First-principles data

isolated B⁰–Sc⁰ atom pair, lowest electronic state found by scalar-relativistic r2SCAN -> highest occupied one-electron energy level at an internuclear separation of 0.1 Å -3.80 eV, highest occupied one-electron energy level at an internuclear separation of 0.125 Å -2.92 eV, highest occupied one-electron energy level at an internuclear separation of 0.15 Å -2.36 eV, highest occupied one-electron energy level at an internuclear separation of 0.2 Å -2.02 eV, highest occupied one-electron energy level at an internuclear separation of 0.25 Å -4.35 eV, highest occupied one-electron energy level at an internuclear separation of 0.3 Å -4.30 eV
isolated Zr⁰–Tl⁰ atom pair, lowest electronic state found by scalar-relativistic r2SCAN -> highest occupied one-electron energy level at an internuclear separation of 0.35 Å -3.25 eV, highest occupied one-electron energy level at an internuclear separation of 0.4 Å -2.52 eV, highest occupied one-electron energy level at an internuclear separation of 0.45 Å -3.18 eV, highest occupied one-electron energy level at an internuclear separation of 0.5 Å -3.12 eV, highest occupied one-electron energy level at an internuclear separation of 0.6 Å -3.83 eV, highest occupied one-electron energy level at an internuclear separation of 0.7 Å -3.77 eV
isolated Al⁰–Ni⁰ atom pair, lowest electronic state found by scalar-relativistic r2SCAN -> highest occupied one-electron energy level at an internuclear separation of 0.2 Å -3.55 eV, highest occupied one-electron energy level at an internuclear separation of 0.25 Å -2.65 eV, highest occupied one-electron energy level at an internuclear separation of 0.3 Å -2.39 eV, highest occupied one-electron energy level at an internuclear separation of 0.35 Å -2.28 eV, highest occupied one-electron energy level at an internuclear separation of 0.4 Å -2.53 eV, highest occupied one-electron energy level at an internuclear separation of 0.45 Å -4.23 eV
isolated N⁰–Rb⁰ atom pair, lowest electronic state found by scalar-relativistic r2SCAN -> highest occupied one-electron energy level at an internuclear separation of 1.6 Å -4.22 eV, highest occupied one-electron energy level at an internuclear separation of 1.8 Å -3.64 eV, highest occupied one-electron energy level at an internuclear separation of 2 Å -3.04 eV, highest occupied one-electron energy level at an internuclear separation of 2.2 Å -2.61 eV
an isolated pair of neutral B and Br atoms, lowest electronic state found by scalar-relativistic r2SCAN -> highest occupied one-electron energy level at an internuclear separation of 0.4 Å -2.67 eV, highest occupied one-electron energy level at an internuclear separation of 0.45 Å -2.69 eV, highest occupied one-electron energy level at an internuclear separation of 0.5 Å -2.70 eV, highest occupied one-electron energy level at an internuclear separation of 0.6 Å -2.61 eV, highest occupied one-electron energy level at an internuclear separation of 0.7 Å -2.37 eV, highest occupied one-electron energy level at an internuclear separation of 0.8 Å -3.27 eV
isolated Mo⁰–Hg⁰ atom pair, lowest electronic state found by scalar-relativistic r2SCAN -> highest occupied one-electron energy level at an internuclear separation of 2.6 Å -4.30 eV, highest occupied one-electron energy level at an internuclear separation of 2.8 Å -4.42 eV
isolated Zr⁰–Pb⁰ atom pair, lowest electronic state found by scalar-relativistic r2SCAN -> highest occupied one-electron energy level at an internuclear separation of 1.4 Å -3.69 eV, highest occupied one-electron energy level at an internuclear separation of 1.5 Å -4.25 eV, highest occupied one-electron energy level at an internuclear separation of 1.6 Å -4.20 eV, highest occupied one-electron energy level at an internuclear separation of 1.8 Å -3.98 eV, highest occupied one-electron energy level at an internuclear separation of 2 Å -3.86 eV, highest occupied one-electron energy level at an internuclear separation of 2.2 Å -4.34 eV
an isolated pair of neutral Ni and Xe atoms, lowest electronic state found by scalar-relativistic r2SCAN -> highest occupied one-electron energy level at an internuclear separation of 2.2 Å -3.95 eV, highest occupied one-electron energy level at an internuclear separation of 2.4 Å -4.17 eV, highest occupied one-electron energy level at an internuclear separation of 2.6 Å -4.09 eV, highest occupied one-electron energy level at an internuclear separation of 2.8 Å -4.16 eV
isolated Ar⁰–In⁰ atom pair, lowest electronic state found by scalar-relativistic r2SCAN -> highest occupied one-electron energy level at an internuclear separation of 3.25 Å -2.98 eV
isolated Se⁰–Ag⁰ atom pair, lowest electronic state found by scalar-relativistic r2SCAN -> highest occupied one-electron energy level at an internuclear separation of 1.3 Å -5.68 eV, highest occupied one-electron energy level at an internuclear separation of 1.4 Å -5.55 eV, highest occupied one-electron energy level at an internuclear separation of 1.5 Å -5.47 eV, highest occupied one-electron energy level at an internuclear separation of 1.6 Å -5.41 eV, highest occupied one-electron energy level at an internuclear separation of 1.8 Å -5.34 eV, highest occupied one-electron energy level at an internuclear separation of 2 Å -5.28 eV
isolated Zr⁰–Pd⁰ atom pair, lowest electronic state found by scalar-relativistic r2SCAN -> highest occupied one-electron energy level at an internuclear separation of 1.3 Å -3.38 eV, highest occupied one-electron energy level at an internuclear separation of 1.4 Å -3.43 eV, highest occupied one-electron energy level at an internuclear separation of 1.5 Å -3.47 eV, highest occupied one-electron energy level at an internuclear separation of 1.6 Å -3.51 eV, highest occupied one-electron energy level at an internuclear separation of 1.8 Å -3.57 eV, highest occupied one-electron energy level at an internuclear separation of 2 Å -3.62 eV
isolated As⁰–Kr⁰ atom pair, lowest electronic state found by scalar-relativistic r2SCAN -> highest occupied one-electron energy level at an internuclear separation of 2.2 Å -4.00 eV, highest occupied one-electron energy level at an internuclear separation of 2.4 Å -4.13 eV, highest occupied one-electron energy level at an internuclear separation of 2.6 Å -4.68 eV, highest occupied one-electron energy level at an internuclear separation of 2.8 Å -5.21 eV, highest occupied one-electron energy level at an internuclear separation of 3 Å -5.59 eV, highest occupied one-electron energy level at an internuclear separation of 3.25 Å -5.91 eV
isolated P⁰–Pt⁰ atom pair, lowest electronic state found by scalar-relativistic r2SCAN -> highest occupied one-electron energy level at an internuclear separation of 2 Å -5.20 eV
an isolated pair of neutral Y and Cd atoms, lowest electronic state found by scalar-relativistic r2SCAN -> highest occupied one-electron energy level at an internuclear separation of 1.3 Å -3.32 eV, highest occupied one-electron energy level at an internuclear separation of 1.4 Å -3.26 eV, highest occupied one-electron energy level at an internuclear separation of 1.5 Å -3.13 eV, highest occupied one-electron energy level at an internuclear separation of 1.6 Å -3.77 eV, highest occupied one-electron energy level at an internuclear separation of 1.8 Å -3.69 eV, highest occupied one-electron energy level at an internuclear separation of 2 Å -3.66 eV
an isolated pair of neutral Ne and Fe atoms, lowest electronic state found by scalar-relativistic r2SCAN -> highest occupied one-electron energy level at an internuclear separation of 0.45 Å -5.64 eV, highest occupied one-electron energy level at an internuclear separation of 0.5 Å -5.47 eV, highest occupied one-electron energy level at an internuclear separation of 0.6 Å -5.15 eV, highest occupied one-electron energy level at an internuclear separation of 0.7 Å -4.80 eV, highest occupied one-electron energy level at an internuclear separation of 0.8 Å -4.58 eV, highest occupied one-electron energy level at an internuclear separation of 0.9 Å -4.50 eV
isolated system of two neutral iron atoms, lowest electronic state found by scalar-relativistic r2SCAN -> highest occupied one-electron energy level at an internuclear separation of 0.6 Å -4.61 eV, highest occupied one-electron energy level at an internuclear separation of 0.7 Å -4.32 eV, highest occupied one-electron energy level at an internuclear separation of 0.8 Å -4.45 eV, highest occupied one-electron energy level at an internuclear separation of 0.9 Å -3.57 eV, highest occupied one-electron energy level at an internuclear separation of 1 Å -3.63 eV, highest occupied one-electron energy level at an internuclear separation of 1.1 Å -3.71 eV
isolated S⁰–Te⁰ atom pair, lowest electronic state found by scalar-relativistic r2SCAN -> highest occupied one-electron energy level at an internuclear separation of 1.3 Å -4.00 eV, highest occupied one-electron energy level at an internuclear separation of 1.4 Å -4.15 eV, highest occupied one-electron energy level at an internuclear separation of 1.5 Å -4.33 eV, highest occupied one-electron energy level at an internuclear separation of 1.6 Å -4.55 eV, highest occupied one-electron energy level at an internuclear separation of 1.8 Å -5.01 eV, highest occupied one-electron energy level at an internuclear separation of 2 Å -5.45 eV
isolated Na⁰–Cr⁰ atom pair, lowest electronic state found by scalar-relativistic r2SCAN -> highest occupied one-electron energy level at an internuclear separation of 1 Å -2.71 eV, highest occupied one-electron energy level at an internuclear separation of 1.1 Å -2.01 eV, highest occupied one-electron energy level at an internuclear separation of 1.2 Å -2.57 eV, highest occupied one-electron energy level at an internuclear separation of 1.3 Å -2.88 eV, highest occupied one-electron energy level at an internuclear separation of 1.4 Å -3.28 eV, highest occupied one-electron energy level at an internuclear separation of 1.5 Å -3.64 eV
isolated system of two neutral tungsten atoms, lowest electronic state found by scalar-relativistic r2SCAN -> highest occupied one-electron energy level at an internuclear separation of 0.45 Å -3.13 eV, highest occupied one-electron energy level at an internuclear separation of 0.5 Å -3.02 eV, highest occupied one-electron energy level at an internuclear separation of 0.6 Å -2.43 eV, highest occupied one-electron energy level at an internuclear separation of 0.7 Å -2.47 eV, highest occupied one-electron energy level at an internuclear separation of 0.8 Å -3.27 eV, highest occupied one-electron energy level at an internuclear separation of 0.9 Å -3.45 eV
an isolated pair of neutral Se and Hg atoms, lowest electronic state found by scalar-relativistic r2SCAN -> highest occupied one-electron energy level at an internuclear separation of 1.4 Å -6.19 eV, highest occupied one-electron energy level at an internuclear separation of 1.5 Å -6.11 eV, highest occupied one-electron energy level at an internuclear separation of 1.6 Å -6.05 eV, highest occupied one-electron energy level at an internuclear separation of 1.8 Å -5.93 eV, highest occupied one-electron energy level at an internuclear separation of 2 Å -5.80 eV, highest occupied one-electron energy level at an internuclear separation of 2.2 Å -5.65 eV
isolated Rb⁰–Sr⁰ atom pair, lowest electronic state found by scalar-relativistic r2SCAN -> highest occupied one-electron energy level at an internuclear separation of 2.2 Å -1.76 eV, highest occupied one-electron energy level at an internuclear separation of 2.4 Å -2.04 eV, highest occupied one-electron energy level at an internuclear separation of 2.6 Å -2.16 eV, highest occupied one-electron energy level at an internuclear separation of 2.8 Å -2.16 eV, highest occupied one-electron energy level at an internuclear separation of 3 Å -2.10 eV, highest occupied one-electron energy level at an internuclear separation of 3.25 Å -1.99 eV
an isolated pair of neutral Nb and Bi atoms, lowest electronic state found by scalar-relativistic r2SCAN -> highest occupied one-electron energy level at an internuclear separation of 0.9 Å -4.45 eV, highest occupied one-electron energy level at an internuclear separation of 1 Å -4.36 eV, highest occupied one-electron energy level at an internuclear separation of 1.1 Å -4.05 eV, highest occupied one-electron energy level at an internuclear separation of 1.2 Å -3.55 eV, highest occupied one-electron energy level at an internuclear separation of 1.3 Å -4.12 eV, highest occupied one-electron energy level at an internuclear separation of 1.4 Å -3.49 eV
isolated C⁰–Ir⁰ atom pair, lowest electronic state found by scalar-relativistic r2SCAN -> highest occupied one-electron energy level at an internuclear separation of 0.5 Å -3.38 eV, highest occupied one-electron energy level at an internuclear separation of 0.6 Å -3.18 eV, highest occupied one-electron energy level at an internuclear separation of 0.7 Å -4.23 eV, highest occupied one-electron energy level at an internuclear separation of 0.8 Å -4.22 eV, highest occupied one-electron energy level at an internuclear separation of 0.9 Å -4.39 eV, highest occupied one-electron energy level at an internuclear separation of 1 Å -4.67 eV
an isolated pair of neutral Al and Kr atoms, lowest electronic state found by scalar-relativistic r2SCAN -> highest occupied one-electron energy level at an internuclear separation of 3 Å -3.14 eV, highest occupied one-electron energy level at an internuclear separation of 3.25 Å -3.21 eV
isolated Cl⁰–Sr⁰ atom pair, lowest electronic state found by scalar-relativistic r2SCAN -> highest occupied one-electron energy level at an internuclear separation of 1.1 Å -2.47 eV, highest occupied one-electron energy level at an internuclear separation of 1.2 Å -2.62 eV, highest occupied one-electron energy level at an internuclear separation of 1.3 Å -3.12 eV, highest occupied one-electron energy level at an internuclear separation of 1.4 Å -2.93 eV, highest occupied one-electron energy level at an internuclear separation of 1.5 Å -3.02 eV, highest occupied one-electron energy level at an internuclear separation of 1.6 Å -2.93 eV
isolated Te⁰–Pb⁰ atom pair, lowest electronic state found by scalar-relativistic r2SCAN -> highest occupied one-electron energy level at an internuclear separation of 1.5 Å -4.41 eV, highest occupied one-electron energy level at an internuclear separation of 1.6 Å -4.66 eV, highest occupied one-electron energy level at an internuclear separation of 1.8 Å -5.13 eV, highest occupied one-electron energy level at an internuclear separation of 2 Å -5.57 eV, highest occupied one-electron energy level at an internuclear separation of 2.2 Å -5.91 eV, highest occupied one-electron energy level at an internuclear separation of 2.4 Å -6.12 eV
isolated Kr⁰–Pd⁰ atom pair, lowest electronic state found by scalar-relativistic r2SCAN -> highest occupied one-electron energy level at an internuclear separation of 0.3 Å -1.52 eV, highest occupied one-electron energy level at an internuclear separation of 0.35 Å -2.24 eV, highest occupied one-electron energy level at an internuclear separation of 0.4 Å -1.69 eV, highest occupied one-electron energy level at an internuclear separation of 0.45 Å -2.91 eV, highest occupied one-electron energy level at an internuclear separation of 0.5 Å -3.08 eV, highest occupied one-electron energy level at an internuclear separation of 0.6 Å -3.19 eV
isolated H⁰–V⁰ atom pair, lowest electronic state found by scalar-relativistic r2SCAN -> highest occupied one-electron energy level at an internuclear separation of 0.25 Å -3.40 eV, highest occupied one-electron energy level at an internuclear separation of 0.3 Å -3.26 eV, highest occupied one-electron energy level at an internuclear separation of 0.35 Å -3.19 eV, highest occupied one-electron energy level at an internuclear separation of 0.4 Å -3.14 eV, highest occupied one-electron energy level at an internuclear separation of 0.45 Å -3.08 eV, highest occupied one-electron energy level at an internuclear separation of 0.5 Å -3.03 eV
isolated O⁰–Ga⁰ atom pair, lowest electronic state found by scalar-relativistic r2SCAN -> highest occupied one-electron energy level at an internuclear separation of 0.9 Å -3.03 eV, highest occupied one-electron energy level at an internuclear separation of 1 Å -4.36 eV, highest occupied one-electron energy level at an internuclear separation of 1.1 Å -5.37 eV, highest occupied one-electron energy level at an internuclear separation of 1.2 Å -6.05 eV, highest occupied one-electron energy level at an internuclear separation of 1.3 Å -6.50 eV, highest occupied one-electron energy level at an internuclear separation of 1.4 Å -6.83 eV
isolated Co⁰–Rb⁰ atom pair, lowest electronic state found by scalar-relativistic r2SCAN -> highest occupied one-electron energy level at an internuclear separation of 0.6 Å -3.04 eV, highest occupied one-electron energy level at an internuclear separation of 0.7 Å -2.59 eV, highest occupied one-electron energy level at an internuclear separation of 0.8 Å -3.48 eV, highest occupied one-electron energy level at an internuclear separation of 0.9 Å -5.07 eV, highest occupied one-electron energy level at an internuclear separation of 1 Å -6.38 eV, highest occupied one-electron energy level at an internuclear separation of 1.1 Å -5.64 eV
isolated Zr⁰–Cs⁰ atom pair, lowest electronic state found by scalar-relativistic r2SCAN -> highest occupied one-electron energy level at an internuclear separation of 0.8 Å -2.65 eV, highest occupied one-electron energy level at an internuclear separation of 0.9 Å -3.53 eV, highest occupied one-electron energy level at an internuclear separation of 1 Å -3.83 eV, highest occupied one-electron energy level at an internuclear separation of 1.1 Å -4.05 eV, highest occupied one-electron energy level at an internuclear separation of 1.2 Å -3.71 eV, highest occupied one-electron energy level at an internuclear separation of 1.3 Å -4.29 eV
isolated Li⁰–Kr⁰ atom pair, lowest electronic state found by scalar-relativistic r2SCAN -> highest occupied one-electron energy level at an internuclear separation of 0.1 Å -3.37 eV, highest occupied one-electron energy level at an internuclear separation of 0.125 Å -3.14 eV, highest occupied one-electron energy level at an internuclear separation of 0.15 Å -3.06 eV, highest occupied one-electron energy level at an internuclear separation of 0.2 Å -3.09 eV, highest occupied one-electron energy level at an internuclear separation of 0.25 Å -3.20 eV, highest occupied one-electron energy level at an internuclear separation of 0.3 Å -3.24 eV